| formula | space group | functional | mixing enthalpy with respect to R-3c GaF₃ and R-3c AlF₃ [meV per atom] |
|---|---|---|---|
| AlGaF6 | R-3 | revPBE+D3(BJ) | 6.993 |